DFT results

TM run on Mg2TaN3, (100)-oriented slab, ~10 Å thick ({11-20} of the parent hexagonal lattice), outermost Mg replaced by Ca finished: CBM depth below vacuum = 1.19 eV
rev-vdW-DF2 run on HfZr2S3Se3 (R3, rhombohedral) finished: harmonic mean of the directional hole effective masses = 0.294 mₑ
HSE06 run on Ag5In4 (P-1, triclinic) (remark: doubtful: it includes the strain energy of another functional's geometry) finished: heat of formation = -0.02 eV per atom
PBEsol run on NbMoW5 (Cm) finished: density of states within about 0.4 eV of the Fermi energy = 0.438 states/eV per atom, energy relative to the composition-weighted average of NbMo6 and NbW6 in their R-3m forms = -2.580 meV atom⁻¹
r2SCAN run on Al5BN3As3 (P3m1, trigonal), P incorporated on the N sublattice (P_N) (site 1 of 3), substitution level 1/12 finished: a-axis length = 3.459 Å, lattice parameter c = 17.46 Å, average distance from the impurity site to the 4 nearest atoms = 2.308 Å, relative variation of the volume per atom = 2.949 %
PBEsol run on (10-10)-oriented TaFeGe surface (P-62m, hexagonal), thickness t = 5.4 Å finished: average nearest-neighbor distance ⟨dNN⟩ = 2.481 Å, slab thickness between the outermost nuclei = 4.047 Å, min. internuclear distance = 2.380 Å
HSE06 run on (100)-oriented Y2HfGa2 surface (P4/mbm, tetragonal), thickness t = 18.2 Å (remark: doubtful: it includes the strain energy of another functional's geometry) finished: surface energy = 1.78 J/m²
r2SCAN run on Sc2Zr3C4 (C2/m), Nb substituting for Zr (6-fold site), 1 in 9 finished: substitution energy E_sub = 0.18 eV
vdW-DF2 run on MnFe3Ni3 (R3m, rhombohedral), Co incorporated on the Ni sublattice (Co_Ni) (site 1 of 3), 8.33% Co doping finished: density of states within about 0.4 eV of the Fermi energy = 1.498 states/eV per atom, spin polarization P close to the Fermi level = -15.86 %, cell spin magnetic moment = 20.33 μB, maximum spin magnetic moment on a single atom = 1.770 μB
HSE06 run on HgPb2Br4 (C2/m, monoclinic), neutral missing Pb atom (v_Pb), 35-site supercell, all Δμ = 0 relative to the elemental phases (remark: doubtful: it includes the strain energy of another functional's geometry) finished: ΔEf = 1.47 eV
PBEsol run on Ca2MgPt4Sn3 (P-4m2, tetragonal), neutral Sn antisite on the Pt site (Sn_Pt) (site 2 of 3), supercell of 30 atoms finished: average outward displacement of the defect's nearest neighbors = 0.209 Å, maximum atomic displacement in the host lattice = 0.226 Å
HSE06 run on LaTaO4 (I41/a), (001) surface, 11.5 Å film finished: average nearest-neighbor distance ⟨dNN⟩ = 1.957 Å, slab thickness between the outermost nuclei = 10.45 Å, min. internuclear distance = 1.828 Å
HSE06 run on Mg2Cd3Se2Te3 (Cm, monoclinic) finished: calculated minimum vertical band gap = 1.929 eV
r2SCAN run on NiTi2O5 (Cmcm, orthorhombic), N incorporated on the O sublattice (N_O) (next to 1 Ni and 3 Ti), substitution level 1/30 finished: a-axis length = 3.792 Å, length of lattice vector b = 9.553 Å, lattice parameter c = 9.885 Å, average distance from the impurity site to the 4 nearest atoms = 1.999 Å, relative variation of the volume per atom = -0.278 %
AM05 run on Ni3Si (Pm-3m) finished: density of states within about 0.4 eV of the Fermi energy = 0.642 states/eV per atom
r2SCAN+D3(BJ) run on 2H-YCuO2 (P63/mmc), (11-20) surface, 3.5 Å film finished: E_vac − E_VBM = 5.02 eV